Formula & Case & Functional & Remark & log k$_{b}$ (base 10, backward reaction, s⁻¹) at 400 °C \\
\hline
bare ruthenium(0001) & reaction [C5H7O2]* + MoCl5 → Cl* + [C5H7O2]MoCl4* at a full inhibitor layer of acetylacetone (enol) (bound by Hacac → C5H7O2* + ½ H2; 2.5 per nm²), 1.57 nm² cell, gas at 10 Pa & transition-state theory on rev-vdW-DF2//r²SCAN+rVV10 & not checked against measurements; from a constrained structure, not a true saddle; the top may be a constrained point on the way into the layer; with estimated vibrations & 4.4 \\